{"compound": "SnHfO4", "space_group": "I41md", "system": "(110) surface, 4.8 Å film", "method": "r2SCAN", "ionization potential [eV]": 8.09}
{"compound": "B1 RbCl(001)", "system": "film thickness 16.3 Å", "method": "vdW-DF-cx", "ionization potential [eV]": 5.82}
{"compound": "Ga2Al2SiO8(001)", "space_group": "C2/m", "system": "film thickness 22.4 Å", "method": "r²SCAN+D4", "ionization potential [eV]": 6.83}
{"compound": "thallium gallium telluride (TlGaTe2)", "space_group": "I4/mcm", "system": "(100)-oriented surface, film thickness 8.4 Å", "method": "HSE06@PBE", "ionization potential [eV]": 5.81}